According to rev-vdW-DF2, the reaction Si2H6* → 2 SiH3* on Ni/Si-terminated NiSi(111) precovered with 1.9 acac per nm² (1.54 nm² cell, acac: acetylacetonate) (remark: this method missed its lab check on clean surfaces' barriers; the path may rise further; only an estimate, as no saddle converged) has an ETS − EIS, with the adsorbed reactant as initial state of 0.48 eV, a reverse activation barrier from the separately adsorbed products of 1.64 eV and a transition-state energy referenced to the vapour-phase reactant of 0.02 eV. At the r²SCAN level, Y on a lattice site (Y(C)) in cubic diamond (carbon) (net spin 1 μB at charge +2 and 0 μB at charge +1) (remark: may be a broken-symmetry spin state; the spin is unsure; one charge would lose its carrier to a band) shows a mass-weighted lattice relaxation ΔQ between the +2 and +1 charge states of 2.59 amu^½ Å and a largest single-atom relaxation between charge states +2 and +1 of 0.25 Å. At the r2SCAN with HSE06 band edges level, interstitial Ru (Ru(i)) in rhombohedral barium metatitanate (remark: a lower state may be missing; a further charge may be stable; a charge may not be stable; the carriers may be the host's own) shows a highest stable charge state of 6 e. According to r2SCAN+rVV10 + harmonic transition-state theory on rescaled r2SCAN geometries and vibrations, F hopping between interstitial positions in Al3Ni2 [P-3m1] (in the slowest direction, along [001]) (remark: not checked against measurements; the barrier within one plane is at rougher settings; one saddle of the network is mostly a move of host atoms, with an assumed prefactor; one hop wasn't confirmed by a DFT saddle, so a barrier may be higher; reaching this path from the most stable site may cost more) has a log₁₀ D (D in m²/s) at 100 °C of -53.5, a log₁₀ D (D in m²/s) at 400 °C of -32.1, a log₁₀ D (D in m²/s) at 800 °C of -22.3, an activation energy for diffusion from the Arrhenius slope at 400 °C of 3.54 eV and a log10 of the diffusion pre-exponential factor D0 (m²/s) at 400 °C of -5.6.